Computed values

## cyclo[CCHCH(O)CH$_2$CH$_2$CH]* + * → cyclo[CCCH$_2$CH$_2$CH(O)CH]* + H* over W(110)
RPBE//rev-vdW-DF2 results
remark: not checked against measurements
reaction energy (each species adsorbed separately): -0.91 eV

## AlN(0001) surface terminated by NH$_2$ on three quarters of the top Al and by NH$_3$ on the remaining quarter, reaction N-H* + Mo(NtBu)2(NMe2)2 → N-Mo(NtBu)2(NMe2)* + HNMe2 (Mo(NtBu)2(NMe2)2 = bis(tert-butylimido)bis(dimethylamido)molybdenum), surface cell area 1.00 nm²
HSE06-D3(BJ)//r2SCAN+rVV10 results
remark: not checked against measurements; the polar slab has an unscreened field
reaction energy (from the separated reactants to the separated products): -0.74 eV

## the reaction Si3H8* + F* → SiH3SiH2SiH2* + HF* on Ru/Si-terminated CsCl-type RuSi(110)
r2SCAN+rVV10//rev-vdW-DF2 results
remark: not checked against measurements; an adsorbate has partly split
reaction energy (each species adsorbed separately): 1.13 eV

## the reaction SiHOH* → SiOH* + H* on Si-terminated Mo5Si3(110)
optB88-vdW//rev-vdW-DF2 results
remark: not checked against measurements
reaction energy (each species adsorbed separately): -0.24 eV

## hydroxylated (0001) surface of wurtzite-type ZnO, bearing 5.6 bridging OH groups per square nanometre, reaction O-H* + Hf(NEtMe)4 → O-Hf(NEtMe)3* + HNEtMe (first ligand exchange), 1.08 nm² supercell
HSE06-D3(BJ)//r2SCAN+rVV10 results
remark: not checked against measurements; other bonds change too; the polar slab has an unscreened field
reaction energy (from the separated reactants to the separated products): -2.89 eV
reaction energy (from the separated reactants to the adsorbed products, before desorption): -3.43 eV
desorption energy of the gaseous product: 0.54 eV

## Si(100)-(2×1) passivated with one F per dimer atom (two per dimer), etch step (*Si)2(*SiF)SiF + H(g) → (*Si)(*SiF)SiHF + *Si• (H• breaking the Si-Si back bond), 1.18 nm² supercell
r2SCAN+rVV10 results
remark: not checked against measurements
reaction energy (from the separated reactants to the product): -1.15 eV

## CH$_3$CHO(a) → CH$_3$CO(a) + H(a) on the Ru(0001) facet
optB88-vdW//rev-vdW-DF2 results
remark: not checked against measurements
reaction energy (each species adsorbed separately): -0.51 eV

## (101) surface of α-cristobalite SiO$_2$ with 4.9 Q³ silanols per nm², reaction O-SiI3* + H → O-SiI2* + HI (ligand's removal by a hydrogen atom; following O-H* + SiI4 → O-SiI3* + HI; the grafted Si is bonded to one O of the surface), cell area 1.63 nm²
RPBE//r2SCAN+rVV10 results
remark: not checked against measurements
reaction energy (from the separated reactants to the separated products): -0.61 eV
reaction energy (from the separated reactants to the adsorbed products, before desorption): -0.58 eV
desorption energy of the gaseous product: -0.03 eV